First-principles data

compound; space group; case; theory; remark; result; lab value
PdPtSi2; P4mm; -; HSE06; -; calculated bandgap 0.00 eV; -
Mg2Hg3Te5; I-4m2; -0.8% biaxial strain in the (001) plane; WC; -; calculated bandgap 0.47 eV; -
Br₄GePb; No. 10; -; optB88-vdW; doubtful: it includes the strain energy of another functional's geometry; energy difference ΔE with respect to the C2 phase -0.500 meV atom⁻¹; -
As₄In₈N₃P; No. 156; -; r2SCAN; -; electronic density of states near the Fermi level (within about 0.4 eV) 0.102 states/eV per atom; -
Co₂Cu₃IrRh₂; No. 69; -; SOGGA; doubtful: it includes the strain energy of another functional's geometry; E_f 0.17 eV/atom; -
rock-salt neptunium arsenide; -; -; SCAN+rVV10; -; "electronic density of states near the Fermi level (within about 0.2 eV) 4.854 states/eV per atom; mean Fermi velocity ⟨v_F⟩ 0.520 10⁵ m/s; electron spin polarization in an energy window around E_F 98.04 %; largest atomic spin magnetic moment 3.896 μB"; ordered moment 2.5 μB (NaCl type, for Np)
SZr₂; No. 194; -; LDA; -; E_f -1.31 eV/atom; -
rutile MgF2; P42/mnm; +3% biaxial strain in the (110) plane, other dimensions held; LDA; -; "E(ε) − E(0) 16.11 meV atom⁻¹; avg. in-plane stress (+ = tension) 7.332 GPa"; -
CdCrPt₂; No. 123; under uniaxial strain of +1.2% in the [110] direction; r2SCAN; -; avg. transverse strain ε_T -0.395 %; -
CrIr₃; No. 194; under uniaxial strain of +2.25% in the [0001] direction; PBEsol; -; calculated bandgap 0.00 eV; -
Co₆IrNi₅; No. 65; -; N12; -; "electronic density of states near the Fermi level (within about 0.4 eV) 1.296 states/eV per atom; electron spin polarization in an energy window around E_F -53.00 %; largest atomic spin magnetic moment 1.636 μB"; -
Co₂Ni₅Ru₅; No. 12; -; PET-OMat-S (machine-learned potential); -; lowest optical-branch frequency at the BZ center (negative for an imaginary mode) 127.1 cm^-1; -